{"formula": "olivine-type Ca2SiSe4", "xc": "HSE06", "calculated least direct gap [eV]": 3.46}
{"formula": "ordered ZrGe0.125Si0.875", "sg": "P-1", "xc": "r²SCAN, Reuss's bound at 300 K", "Reuss bulk modulus at 300 K by r2SCAN [GPa]": 141.7}